Simulation summary

According to r2SCAN, an O atom (bonded to 3 Ga; 3.33 Å from the defect) at interstitial H (charge +1; as a hydroxyl; nearest metals Ga at 2.4 Å, Ga at 2.7 Å, Ga at 3.1 Å, Ga at 3.3 Å and Ga at 3.3 Å) in am-Ga2O3 (remark: such values missed their lab check; a learned potential made the glass) has a quadrupole coupling C_Q of ¹⁷O of 4.76 MHz and a field-gradient asymmetry η of 0.51.

At the r2SCAN level, an O atom (bonded to 2 In and 1 Ga; 2.76 Å from the defect) at interstitial H (charge -1; as H on metal; nearest metals In at 2.0 Å, In at 2.0 Å, Ga at 2.6 Å, Zn at 3.2 Å and In at 3.3 Å) in In-Ga-Zn oxide (amorphous, 2:3:1 metal atomic ratio) (remark: such values missed their lab check; a learned potential made the glass; usually not the lowest form at this charge) shows a quadrupole coupling C_Q of ¹⁷O of 2.79 MHz and a field-gradient asymmetry η of 0.56.

At the HSE06 on r2SCAN geometries level, an O atom (neighbours Ga at 1.88 Å (which has 4 O), Zn at 1.91 Å (4 O), Zn at 1.94 Å (4 O), Zn at 2.35 Å (4 O); 2.41 Å from the defect) at interstitial H (charge -1; as H on metal; nearest metals Zn at 1.7 Å, Ga at 1.8 Å, Zn at 2.6 Å, Ga at 2.7 Å and Zn at 2.7 Å) in amorphous Ga-Zn mixed oxide with a molar Ga-to-Zn ratio of 1:1 (remark: such values missed their lab check; a learned potential made the glass; usually not the lowest form at this charge) shows a quadrupole coupling C_Q of ¹⁷O of 3.59 MHz and a field-gradient asymmetry η of 0.38.

At the LAK on r2SCAN geometries level, an O atom (bonded to 1 In and 2 Ga; 3.89 Å from the defect) at interstitial H (charge -1; as H on metal; nearest metals In at 1.7 Å, Ga at 2.7 Å, In at 2.8 Å, Ga at 2.8 Å and Ga at 3.4 Å) in amorphous In-Ga mixed oxide with a molar In-to-Ga ratio of 1:1 (remark: such values missed their lab check; a learned potential made the glass; usually not the lowest form at this charge) shows a quadrupole coupling C_Q of ¹⁷O of 3.72 MHz.

According to r2SCAN, an O atom (bonded to 2 Ga and 1 Zn; 3.59 Å from the defect) at interstitial H (charge -1; as a hydroxyl; nearest metals Ga at 2.3 Å, Zn at 2.6 Å, Ga at 2.6 Å, In at 2.8 Å and Zn at 2.9 Å) in In-Ga-Zn oxide (amorphous, 1:4:1 metal atomic ratio) (remark: such values missed their lab check; a learned potential made the glass; metals trap two of the electrons, and in HSE06 such forms are almost never as stable as charge +1; includes a lasting rearrangement of the glass) has a quadrupole coupling C_Q of ¹⁷O of 4.65 MHz and a field-gradient asymmetry η of 0.30.

At the r2SCAN level, an O atom (bonded to 2 Ga and 1 Zn; 2.75 Å from the defect) at interstitial H (charge -1; as H on metal; nearest metals Ga at 1.7 Å, Zn at 1.7 Å, Ga at 3.0 Å, Ga at 3.1 Å and Ga at 3.2 Å) in amorphous Ga-Zn mixed oxide with a molar Ga-to-Zn ratio of 5:1 (remark: such values missed their lab check; a learned potential made the glass; usually not the lowest form at this charge; includes a lasting rearrangement of the glass) shows a quadrupole coupling C_Q of ¹⁷O of 4.89 MHz and a field-gradient asymmetry η of 0.49.

At the LAK on r2SCAN geometries level, an O atom (of a hydroxyl; neighbours Ga at 1.88 Å (which has 4 O), Zn at 2.00 Å (3 O); H at 0.983 Å; 0.98 Å from the defect) at two interstitial H from a split H2 (charge 0; as one H on metal and a hydroxyl; the metals nearest to either H are Zn at 1.7 Å, Zn at 1.7 Å, Zn at 2.3 Å, Ga at 2.4 Å and Ga at 2.6 Å) in a-InGaZnO4 (low density, 5.53 g/cc) (remark: such values missed their lab check; a learned potential made the glass; the sign means little, as η is near 1) shows a quadrupole coupling C_Q of ¹⁷O of -4.60 MHz and a field-gradient asymmetry η of 0.83.

At the LAK on r2SCAN geometries level, an O atom (bonded to 1 In and 2 Ga; 2.37 Å from the defect) at an O vacancy holding one H (charge +1; as H on metal; the missing O was bonded to 3 Ga; nearest metals Ga at 1.5 Å, Ga at 1.9 Å, Ga at 3.4 Å, Ga at 3.6 Å and Ga at 3.6 Å) in amorphous In-Ga oxide (In:Ga = 1:5) (remark: such values missed their lab check; a learned potential made the glass; includes a lasting rearrangement of the glass) shows a quadrupole coupling C_Q of ¹⁷O of 4.04 MHz.

According to LAK on r2SCAN geometries, an O atom (bonded to 2 In and 2 Zn; 3.72 Å from the defect) at an O vacancy holding one H (charge -1; as H on metal; the missing O was bonded to 4 Zn; nearest metals Zn at 1.6 Å, Zn at 1.6 Å, Zn at 1.8 Å, Zn at 2.1 Å and Zn at 3.3 Å) in amorphous In-Zn mixed oxide with a molar In-to-Zn ratio of 1:2 (remark: such values missed their lab check; a learned potential made the glass; it may ionize in a larger cell; metals trap two of the electrons, and in HSE06 such forms are almost never as stable as charge +1) has a quadrupole coupling C_Q of ¹⁷O of -1.31 MHz.

According to LAK on r2SCAN geometries, an O atom (bonded to 3 In and 1 Zn; 3.09 Å from the defect) at an O vacancy (charge +2; the missing O was bonded to 3 In; nearest metals In at 1.9 Å, In at 2.2 Å, In at 2.5 Å, In at 3.0 Å and In at 3.2 Å) in amorphous In-Zn oxide (In:Zn = 2:1) (remark: such values missed their lab check; a learned potential made the glass; the sign means little, as η is near 1) has a quadrupole coupling C_Q of ¹⁷O of 2.96 MHz.

According to LAK on r2SCAN geometries, an O atom (bonded to 2 In and 1 Ga at 1.85 to 2.33 Å) in amorphous In-Ga mixed oxide with a molar In-to-Ga ratio of 3:1 (defect-free, quenched sample 7) (remark: such values missed their lab check; a learned potential made the glass) has a quadrupole coupling C_Q of ¹⁷O of 5.01 MHz.

At the r2SCAN with semicore states level, an O atom (bonded to 1 Ga and 3 Zn at 1.87 to 2.15 Å) (the higher in coupling of 2 such) in amorphous Ga-Zn mixed oxide with a molar Ga-to-Zn ratio of 1:2 (defect-free, quenched sample 5) (remark: such values missed their lab check; a learned potential made the glass) shows a quadrupole coupling C_Q of ¹⁷O of 2.26 MHz.

At the r2SCAN level, an O atom (bonded to 3 Ga; 3.11 Å from the defect) at an O vacancy (charge 0; the missing O was bonded to 3 Ga; nearest metals Ga at 1.5 Å, Ga at 1.5 Å, Ga at 2.4 Å, Ga at 3.0 Å and Ga at 3.0 Å) in amorphous In-Ga mixed oxide with a molar In-to-Ga ratio of 1:2 (remark: such values missed their lab check; a learned potential made the glass) shows a quadrupole coupling C_Q of ¹⁷O of 6.62 MHz and a field-gradient asymmetry η of 0.18.

According to r2SCAN with semicore states, an O atom (bonded to 2 In and 2 Zn at 1.99 to 2.21 Å) in In-Ga-Zn oxide (amorphous, 5:1:6 metal atomic ratio) (defect-free, quenched sample 5) (remark: such values missed their lab check; a learned potential made the glass) has a quadrupole coupling C_Q of ¹⁷O of -1.83 MHz.

According to HSE06 on r2SCAN geometries, an O atom (bonded to 1 In and 2 Ga; to 2 In and 2 Ga without the defect; 2.29 Å from the defect) at an O vacancy (charge 0; the missing O was bonded to 1 In and 2 Ga; nearest metals Ga at 1.5 Å, In at 1.9 Å, Ga at 2.2 Å, Ga at 3.4 Å and Ga at 3.5 Å) in In-Ga-Zn oxide (amorphous, 3:2:1 metal atomic ratio) (remark: such values missed their lab check; a learned potential made the glass) has a quadrupole coupling C_Q of ¹⁷O of 5.78 MHz.

According to r2SCAN with semicore states, an O atom (bonded to 3 In and 1 Ga at 2.04 to 2.25 Å) in amorphous In-Ga oxide (In:Ga = 2:1) (defect-free, quenched sample 3) (remark: such values missed their lab check; a learned potential made the glass; the sign means little, as η is near 1) has a quadrupole coupling C_Q of ¹⁷O of 2.07 MHz.

According to r2SCAN, an O atom (bonded to 1 Ga and 3 Zn; 3.57 Å from the defect) at an O vacancy holding one H (charge -1; as H on metal; the missing O was bonded to 2 Ga and 1 Zn; nearest metals Ga at 1.6 Å, Zn at 2.0 Å, Ga at 2.9 Å, Zn at 3.0 Å and Zn at 3.3 Å) in amorphous Ga-Zn mixed oxide with a molar Ga-to-Zn ratio of 1:5 (remark: such values missed their lab check; a learned potential made the glass; metals trap two of the electrons, and in HSE06 such forms are almost never as stable as charge +1) has a quadrupole coupling C_Q of ¹⁷O of -2.79 MHz and a field-gradient asymmetry η of 0.60.

According to HSE06 on r2SCAN geometries, an O atom (bonded to 1 In and 3 Zn; 3.49 Å from the defect) at an O vacancy (charge +2; the missing O was bonded to 4 Zn; nearest metals Zn at 2.1 Å, Zn at 2.6 Å, Zn at 2.8 Å, Zn at 2.9 Å and Ga at 3.5 Å) in amorphous In-Ga-Zn oxide (In:Ga:Zn = 1:3:6) (remark: such values missed their lab check; a learned potential made the glass) has a quadrupole coupling C_Q of ¹⁷O of -2.17 MHz.

At the r2SCAN with semicore states level, an O atom (bonded to 2 Ga and 1 Zn at 1.80 to 1.99 Å) (the lower in coupling of 2 such) in amorphous Ga-Zn mixed oxide with a molar Ga-to-Zn ratio of 2:1 (defect-free, quenched sample 3) (remark: such values missed their lab check; a learned potential made the glass) shows a quadrupole coupling C_Q of ¹⁷O of -5.01 MHz.

At the LAK on r2SCAN geometries level, an O atom (of a hydroxyl; neighbours Zn at 1.99 Å (which has 4 O), In at 2.35 Å (6 O), Zn at 2.42 Å (5 O); H at 0.968 Å; 0.97 Å from the defect) at interstitial H (charge -1; as a hydroxyl; nearest metals Zn at 2.4 Å, Zn at 2.7 Å, Zn at 2.7 Å, In at 2.8 Å and In at 2.9 Å) in amorphous In-Zn mixed oxide with a molar In-to-Zn ratio of 1:3 (remark: such values missed their lab check; a learned potential made the glass; it may ionize in a larger cell; metals trap two of the electrons, and in HSE06 such forms are almost never as stable as charge +1; includes a lasting rearrangement of the glass) shows a quadrupole coupling C_Q of ¹⁷O of -7.55 MHz and a field-gradient asymmetry η of 0.39.

According to r2SCAN, an O atom (bonded to 1 In and 3 Zn; 3.17 Å from the defect) at an O vacancy (charge 0; the missing O was bonded to 1 In and 2 Zn; nearest metals Zn at 1.7 Å, Zn at 1.8 Å, In at 1.8 Å, In at 3.2 Å and Ga at 3.5 Å) in In-Ga-Zn oxide (amorphous, 3:1:2 metal atomic ratio) (remark: such values missed their lab check; a learned potential made the glass) has a quadrupole coupling C_Q of ¹⁷O of 3.06 MHz and a field-gradient asymmetry η of 0.64.

According to LAK on r2SCAN geometries, an O atom (bonded to 2 Ga and 1 Zn at 1.79 to 2.02 Å) in In-Ga-Zn oxide (amorphous, 1:2:1 metal atomic ratio) (defect-free, quenched sample 8) (remark: such values missed their lab check; a learned potential made the glass) has a quadrupole coupling C_Q of ¹⁷O of -4.79 MHz.

At the LAK on r2SCAN geometries level, an O atom (bonded to 1 In, 1 Ga and 1 Zn at 1.85 to 2.13 Å) in In-Ga-Zn oxide (amorphous, 4:1:1 metal atomic ratio) (defect-free, quenched sample 6) (remark: such values missed their lab check; a learned potential made the glass) shows a quadrupole coupling C_Q of ¹⁷O of 3.96 MHz.

At the LAK on r2SCAN geometries level, an O atom (bonded to 2 In and 2 Zn; 3.88 Å from the defect) at an O vacancy holding one H (charge -1; as H on metal; the missing O was bonded to 2 In and 2 Zn; nearest metals In at 1.6 Å, In at 2.0 Å, Zn at 2.1 Å, Zn at 3.2 Å and Zn at 3.5 Å) in In-Ga-Zn oxide (amorphous, 5:1:3 metal atomic ratio) (remark: such values missed their lab check; a learned potential made the glass; metals trap two of the electrons, and in HSE06 such forms are almost never as stable as charge +1; the sign means little, as η is near 1) shows a quadrupole coupling C_Q of ¹⁷O of -1.58 MHz.

According to LAK on r2SCAN geometries, an O atom (bonded to 3 In at 2.05 to 2.09 Å) in amorphous In2O3 (defect-free, quenched sample 6) (remark: such values missed their lab check; a learned potential made the glass) has a quadrupole coupling C_Q of ¹⁷O of 4.14 MHz.

At the HSE06 on r2SCAN geometries level, an O atom (neighbours Zn at 1.99 Å (which has 4 O), Zn at 2.02 Å (4 O), Zn at 2.02 Å (4 O), In at 2.21 Å (5 O); 2.44 Å from the defect) at an O vacancy (charge +2; the missing O was bonded to 2 In and 2 Zn; nearest metals Zn at 2.0 Å, In at 2.4 Å, Zn at 2.6 Å, In at 2.9 Å and Zn at 3.3 Å) in amorphous In-Zn mixed oxide with a molar In-to-Zn ratio of 1:5 (remark: such values missed their lab check; a learned potential made the glass; the sign means little, as η is near 1) shows a quadrupole coupling C_Q of ¹⁷O of 3.81 MHz and a field-gradient asymmetry η of 0.91.

According to HSE06 on r2SCAN geometries, an O atom (bonded to 2 In and 2 Zn; 2.71 Å from the defect) at an O vacancy with one H 3.6 Å away (charge -1; as H on metal; the missing O was bonded to 1 In and 3 Zn; the metals nearest to the vacant site are In at 2.0 Å, Zn at 2.1 Å, In at 2.4 Å, In at 2.6 Å and Zn at 3.1 Å) in amorphous In-Zn mixed oxide with a molar In-to-Zn ratio of 1:1 (remark: such values missed their lab check; a learned potential made the glass; it may ionize in a larger cell; metals trap two of the electrons, and in HSE06 such forms are almost never as stable as charge +1) has a quadrupole coupling C_Q of ¹⁷O of 3.95 MHz.

According to r2SCAN with semicore states, an O atom (bonded to 2 In and 1 Zn at 1.96 to 2.07 Å) in amorphous In-Ga-Zn oxide (In:Ga:Zn = 1:1:2) (defect-free, quenched sample 8) (remark: such values missed their lab check; a learned potential made the glass) has a quadrupole coupling C_Q of ¹⁷O of 3.81 MHz.